Ba2CuGeSi2 [Fmmm] was studied in r2SCAN, where its shear modulus equals 42.5 GPa and its elastic modulus equals 102 GPa.

Within r2SCAN, Ga2ZnZr [P4/mmm, No. 123] is found to have a shear modulus of 73 GPa and an elastic modulus of 180 GPa.

Ca3SbBO3 [P63/mmc] was studied in r2SCAN, where its shear modulus equals 46 GPa and its elastic modulus equals 112 GPa.

Within r2SCAN+rVV10, olivine-type SnMg2Se4 is found to have a shear modulus of 24 GPa and an elastic modulus of 61 GPa.